Computed values

* Mo₄S₃Se₃Te₂ (Cm, #8), Va_S (q = 0) (site 3 of 3), 24 atoms per supercell, pure elements as reference: mBEEF (remark: doubtful: it includes the strain energy of another functional's geometry) energy of formation 2.96 eV